First-principles data

crystal, symmetry, functional, remark, result
IrSr₂O₄, I4₁/acd, r2SCAN, "In frozen waves, with the same functional and other k-points, the mode nearest to the one at 633 cm⁻¹ lies at 658, so that frequency is doubtful", percent a-axis strain at 1% volumetric strain 0.34; percentage change in lattice constant c for a volume change of 1% 0.33
ZnMgSe₂, Pmn2₁, r2SCAN+rVV10 and r2SCAN, -, "maximum thickness-shear-mode (TSM) coupling coefficient k² 2.1 %; maximum e31,f of a clamped film 0.29 C/m2; largest piezoelectric energy harvesting (PEH) figure of merit 1.1 GPa"